{"compound": "trigonal SiGe₃", "space_group": "P3m1", "system": "+3% biaxial strain in (0001), no Poisson relaxation", "method": "Tersoff (force field)", "energy relative to the unstrained cell [meV/atom]": 23.78, "mean in-plane stress, positive in tension [GPa]": 5.418}
{"compound": "tetragonal Sc₂O₂Se", "space_group": "I4/mmm", "method": "DFT-PBE", "formation energy [eV/atom]": -2.87}
{"compound": "orthorhombic TiNbN₂", "space_group": "Imma", "method": "MACE-MPA-0 (machine-learned potential)", "bulk modulus [GPa]": 283}
{"compound": "monoclinic Li₄HgGeO₄", "space_group": "C2/m", "method": "SevenNet-0 (machine-learned potential)", "bulk modulus [GPa]": 69}
{"compound": "B2 ruthenium monosilicide", "system": "(001) plane strained biaxially by -2%", "method": "DFT-PBEsol", "energy relative to the unstrained cell [meV/atom]": 19.49, "mean in-plane stress, positive in tension [GPa]": -12.65}
{"compound": "rhombohedral In₂Ga₃As₅", "space_group": "R3m", "system": "lattice fixed to that of In₂Ga₃P₅", "method": "DFT-PBEsol", "mean electron effective mass [m_e]": 0.05}
{"compound": "rhombohedral HgSnN₂", "space_group": "R3m", "system": "uniaxially strained by +2.4% along [112̄0]", "method": "PET-MAD-S 1.6 (machine-learned potential)", "energy relative to the unstrained cell [meV/atom]": 2.280, "uniaxial stress, positive in tension [GPa]": 1.760}
{"compound": "cryolite-type Na3YF6", "space_group": "P21/c", "method": "PET-MAD-S 1.6 (machine-learned potential)", "lowest optical phonon at the zone centre (negative if imaginary) [cm⁻¹]": -55.97}